Computed values

Within PET-OMat-S (machine-learned potential), Cu<sub>4</sub>FeS<sub>4</sub> (I-42m) (under 4.5 GPa) is found to have a frequency of the lowest Γ-point optical mode (negative values denote imaginary frequencies) of 75.61 cm^-1.